Computed values

compound, method, remark, result
Mo0.5W0.5Se2/PtSeTe bilayer, r²SCAN+rVV10 with HSE06 band edges, this method failed a lab check: barrier for holes, barrier height for holes going from the bottom layer to the top layer 0.539 eV
C2/c Nb2O5(001) on P-4m2 InGaP2(100) [zincblende (110)], r²SCAN+rVV10 with HSE06 band edges, -, barrier height for holes going from the film to the substrate -2.88 eV; barrier height for electrons going from the substrate to the film -0.556 eV